{"formula": "orthorhombic AlGa5As2Sb4", "sg": "No. 25", "case": "neutral H in an interstitial position, 24-atom simulation cell, with respect to the elemental phases", "xc": "r²SCAN+D4", "defect formation energy [eV]": 1.5}
{"formula": "trigonal Zn2KCsAs2", "sg": "No. 164", "case": "neutral Cu in an interstitial position, 24-atom simulation cell, with respect to the elemental phases", "xc": "BLYP+D3(BJ)", "remark": "doubtful: it includes the strain energy of another functional's geometry", "defect formation energy [eV]": 2.4}
{"formula": "orthorhombic AgYSeTe", "sg": "No. 35", "case": "neutral native Se interstitial, 32-atom simulation cell, with respect to the elemental phases", "xc": "r²SCAN+SOC", "remark": "doubtful: it includes the strain energy of another functional's geometry", "defect formation energy [eV]": 0.5}
{"formula": "SrMg2Ti2O7", "sg": "Imm2", "case": "neutral O vacancy (next to 1 Mg and 2 Ti), 24-atom cell, from the pure elements", "xc": "r²SCAN", "defect formation energy [eV]": 6.0}
{"formula": "IrCoNi4Al6", "sg": "I4mm", "case": "neutral Ni-on-Al antisite (next to 6 Al, 2 Co, 2 Ir and 4 Ni), 24-atom cell, from the pure elements", "xc": "HSE06", "remark": "doubtful: it includes the strain energy of another functional's geometry", "defect formation energy [eV]": 1.8}
{"formula": "tetragonal Al4Co2TaTi", "sg": "No. 99", "case": "neutral Co-on-Al antisite (next to 4 Co and 4 Ta), 32-atom simulation cell, with respect to the elemental phases", "xc": "MACE-MPA-0 (machine-learned potential)", "defect formation energy [eV]": 0.8}
{"formula": "Si3Ge2Sn", "sg": "P1", "case": "neutral Si vacancy (site 4 of 6), 48-atom cell, from the pure elements", "xc": "HSE06", "remark": "doubtful: it includes the strain energy of another functional's geometry", "defect formation energy [eV]": 2.1}
{"formula": "trigonal Al2Co8NbTi", "sg": "No. 156", "case": "neutral Ti-on-Al antisite (next to 3 Al, 12 Co and 1 Ti), 36-atom simulation cell, with respect to the elemental phases", "xc": "PBEsol", "defect formation energy [eV]": -0.6}
{"formula": "tetragonal RhMnLaGe2", "sg": "No. 119", "case": "neutral vacant Rh site, 30-atom simulation cell, with respect to the elemental phases", "xc": "r²SCAN", "remark": "doubtful: it includes the strain energy of another functional's geometry", "defect formation energy [eV]": 2.1}
{"formula": "monoclinic Ge2Si13C", "sg": "No. 8", "case": "neutral vacant Si site (site 10 of 13), 32-atom simulation cell, with respect to the elemental phases", "xc": "PET-OMAD-S (machine-learned potential)", "remark": "doubtful: a label or description may not fit the structure that was computed", "defect formation energy [eV]": 2.3}
{"formula": "Ca3Cu2Mn2As4", "sg": "P-3m1", "case": "neutral Ca vacancy (12-fold site), 33-atom cell, from the pure elements", "xc": "MACE-MPA-0 (machine-learned potential)", "defect formation energy [eV]": 3.2}
{"formula": "orthorhombic Al3ZnSc2", "sg": "No. 25", "case": "neutral vacant Sc site (next to 10 Al, 2 Sc and 2 Zn), 36-atom simulation cell, with respect to the elemental phases", "xc": "HSE06", "remark": "doubtful: it includes the strain energy of another functional's geometry", "defect formation energy [eV]": 3.1}
{"formula": "CuZr2Sb3", "sg": "P-4m2", "case": "neutral Sb vacancy (8-fold site), 24-atom cell, from the pure elements", "xc": "r²SCAN", "defect formation energy [eV]": 3.3}
{"formula": "monoclinic B3PAsSb", "sg": "No. 8", "case": "neutral vacant Sb site, 36-atom simulation cell, with respect to the elemental phases", "xc": "r²SCAN+D3(BJ)", "remark": "doubtful: it includes the strain energy of another functional's geometry", "defect formation energy [eV]": 4.5}
{"formula": "CuCo2Te4", "sg": "I41/amd", "case": "neutral Cu interstitial, 28-atom cell, from the pure elements", "xc": "rev-vdW-DF2", "remark": "doubtful: it includes the strain energy of another functional's geometry", "defect formation energy [eV]": 0.9}
{"formula": "tetragonal Ga2Ba3", "sg": "No. 127", "case": "neutral Kr in an interstitial position, Ba-rich limit, 30-atom supercell", "xc": "GAM", "remark": "doubtful: it includes the strain energy of another functional's geometry", "defect formation energy [eV]": 1.6}
{"formula": "rhombohedral RhHgF6", "sg": "No. 148", "case": "neutral vacant Hg site, 32-atom simulation cell, with respect to the elemental phases", "xc": "LDA", "remark": "doubtful: it includes the strain energy of another functional's geometry", "defect formation energy [eV]": 3.2}
{"formula": "rhombohedral In4Y3", "sg": "No. 148", "case": "neutral B in an interstitial position, Y-rich limit, 28-atom supercell", "xc": "HSE06", "remark": "doubtful: it includes the strain energy of another functional's geometry", "defect formation energy [eV]": 1.3}
{"formula": "tetragonal RhIr3", "sg": "No. 123", "case": "neutral Ir-on-Rh antisite, Ir-rich limit, 32-atom supercell", "xc": "SevenNet-0 (machine-learned potential)", "defect formation energy [eV]": -0.1}
{"formula": "monoclinic Rh2AsBi", "sg": "No. 14", "case": "neutral As-on-Bi antisite, 32-atom simulation cell, with respect to the elemental phases", "xc": "PET-OMat-S (machine-learned potential)", "defect formation energy [eV]": -0.1}
{"formula": "Mn2ZnC", "sg": "P63/mmc", "case": "neutral Mn vacancy, 32-atom cell, from the pure elements", "xc": "r²SCAN+rVV10", "defect formation energy [eV]": 2.6}
{"formula": "In3Se4", "case": "neutral vacant In site (6-fold site) in a sheet, In-rich limit, 28-atom supercell", "xc": "SCAN+rVV10", "remark": "doubtful: it includes the strain energy of another functional's geometry", "defect formation energy [eV]": 0.8}
{"formula": "rhombohedral Sc5N4", "sg": "No. 166", "case": "neutral vacant N site (site 1 of 2), N-rich limit, 36-atom supercell", "xc": "SevenNet-0 (machine-learned potential)", "defect formation energy [eV]": 4.2}
{"formula": "monoclinic Ga2Cu7Ca3", "sg": "No. 12", "case": "neutral Cu-on-Ga antisite, 36-atom simulation cell, with respect to the elemental phases", "xc": "HSE06", "remark": "doubtful: it includes the strain energy of another functional's geometry", "defect formation energy [eV]": 0.4}